DFT results

We ran r2SCAN on TaCoGa in P-6m2, #187 and found that its unscreened Drude plasma frequency ħω_p is 4.55 eV, its smallest principal value of unscreened ħω_p is 3.68 eV, its first (lowest) plasmon energy is 19.55 eV, its percentage of solar radiation absorbed by an opaque slab is 46 %, its luminous transmittance of a 10 nm thick film is 19 % and its hyperbolic window width is 0.00 eV.